DFT results

With DFT-PBEsol, we obtain for Sc<sub>3</sub>AsTe<sub>3</sub> (P2<sub>1</sub>/m) a V/N of 25.5 Å³/atom.

With DFT-r2SCAN, we obtain for Au incorporated on the Co sublattice in hexagonal CoMnGe (substituted fraction x = 1/12) an a of 4.094 Å, a unit cell dimension c of 5.401 Å, an average nearest-neighbor distance at the 11-coordinate dopant site of 2.721 Å and a relative change in volume per atom of 2.592 %.

Calculations on ordered In<sub>0.5</sub>Ga<sub>0.5</sub>F<sub>3</sub> (11-20) (R-3) (thickness t = 12.9 Å) with GAM yield a VBM depth below vacuum of 9.58 eV.

With DFT-r2SCAN, we obtain for a neutral Se-on-Sn antisite in SnSc<sub>4</sub>C<sub>2</sub>Se (P-6m2) (32-site supercell, all Δμ = 0 relative to the elemental phases) a defect formation energy of -0.93 eV.

Calculations on Fe incorporated on the Pt sublattice in PtBa<sub>3</sub>O<sub>4</sub> (I4/mmm) (substituted fraction x = 1/4) with DFT-r2SCAN yield an a of 6.350 Å, a unit cell dimension c of 7.184 Å, an average nearest-neighbor distance at the 4-coordinate dopant site of 1.902 Å and a relative change in volume per atom of -0.585 %.

With DFT-r2SCAN, we obtain for the point defect Ge$_{\mathrm{P}}$ in KAu$_{2}$PSe$_{4}$ (I222, no. 23) (1 in 4) an energy of substitution of -0.20 eV.

With HSE06+D3, we obtain for a two-dimensional crystal of Sc<sub>2</sub>S<sub>3</sub> (P-3m1) (3 monolayers) a VBM depth below vacuum of 7.62 eV.

Calculations on a neutral Na interstitial in double perovskite NaCs<sub>2</sub>SbCl<sub>6</sub> (periodic cell with 30 atoms) with DFT-PBEsol yield a total spin magnetic moment of the cell of 1 μB and a largest on-site spin moment of 0.353 μB.

With r²SCAN+D3(BJ)-ATM, we obtain for vanadium incorporated on the Nb sublattice (site 1 of 2) in Sn<sub>2</sub>MoNb<sub>5</sub> (P-4m2) (5% V doping) an average DOS within approximately ±0.4 eV of the Fermi level of 0.933 states/eV per atom.

Calculations on the (010) surface of Sc3PTe (P21/m) (5.8 Å film) with HISS+SOC (remark: doubtful: it includes the strain energy of another functional's geometry) yield a surface formation energy of 1.31 J/m2.

With vdW-DF-C09, we obtain for KAuCdS2 (P2/c) a reciprocal of the direction-averaged inverse hole effective mass of 0.857 mₑ.

Calculations on a two-dimensional crystal of BiSbSe<sub>2</sub>Te (R3m) (2 monolayers) with HSE06@PBE yield a calculated band gap of 1.12 eV. In the lab, bulk BiSbSe2Te (phase not stated) shows a band gap of 0.3 eV (single crystal, approximate, bulk gap of topological insulator).